DFT results

Calculations on Fr2CaZn3F12 (R-3m) with DFT-r2SCAN yield a site moments (Zn) of 0.23 μB.
With r²SCAN+rVV10, we obtain for Tl2Np2ZrSe6 (C2/m) a site moments (Np) of 3.66 μB and a site moments (Zr) of 0.09 μB.
With r²SCAN+U, we obtain for GdNpO4 (P4/mmm) a site moments (Gd) of 6.87 μB, a site moments (Np) of 1.94 μB and a site moments (O) of -0.05 μB.
Calculations on YbPd(CO3)2 (P-1) with DFT-r2SCAN yield a site moments (Yb) of 0.62 μB and a site moments (Pd) of -0.48 μB.
Calculations on Ca2ScPuO6 (P2_1/c) with r²SCAN+U yield a site moments (Pu) of 2.75 μB.
With r²SCAN+U, we obtain for Sr2FeSnO6 (P4/mmm) a site moments (Fe) of 3.47 μB.
Calculations on La4CuN2 (Cmcm) with DFT-r2SCAN yield a site moments (Cu) of 0.03 μB.
Calculations on ZrCo5Ga7 (Imm2) with DFT-r2SCAN yield a site moments (Zr) of 0.07 μB.
With DFT-r2SCAN, we obtain for Sc4NiGa (C2/c) a site moments (Ni) of -0.06 μB.
With DFT-r2SCAN, we obtain for V5Cr6Al (Immm) a site moments (Al) of -0.04 μB.
Calculations on AgCoF3 (P-1) with r²SCAN+U yield a site moments (Co) of 2.63 μB.
Calculations on CaMn4Se8 (R-3m) with DFT-r2SCAN yield a site moments (Ca) of 0.05 μB.
Calculations on Cr3SCl7 (P3m1) with r²SCAN+U+rVV10 yield a site moments (Cr) of 2.79 μB and a site moments (S) of -0.18 μB.
Calculations on Na2CoPdO4 (P2/m) with r²SCAN+U yield a site moments (Pd) of 0.51 μB.
Calculations on Ni5Rh5Ir2 (C2/m) with DFT-r2SCAN yield a site moments (Ir) of 0.38 μB.
With DFT-r2SCAN, we obtain for Y12Ni6Si (Im-3) a site moments (Ni) of 0.06 μB.